Calculated properties

AsGa2In2Sb3 in Pmm2 / MACE-MPA-0+D3(BJ) (machine-learned potential) / B0: 50 GPa
AgAuPdSn in Pmn21 / MACE-MPA-0 (machine-learned potential) / B0: 94 GPa
AlNa6SnZn in C2/m, superlattice with 2/2 periodicity / SevenNet-l3i5 (machine-learned potential) / B0: 17 GPa
YRhAs in I41md / PET-OMat-S (machine-learned potential) / B0: 112 GPa